F–Si(100)(2×1) with one Si–F bond per dimer atom, surface Si atom (bonded to F and 3 Si, and to N of the adsorbate; 1.3 Å below the adsorbate-free surface's top heavy atom) beside intact adsorbed N2H4, surface coverage 0.85 nm⁻² by HSE06 ΔSCF on r²SCAN+rVV10 geometries -> core-level Si 2p3/2 binding energy (from the vacuum level of the adsorbate-free surface, calibrated to one measured line) 107.09 eV, core-level Si 2p3/2 binding-energy shift (relative to the substrate's own line) 1.37 eV
indium antimonide-I, In-site Mg by HSE06 (remark: this method missed its lab check) -> highest stable charge 0.00 e, lowest stable charge -1 e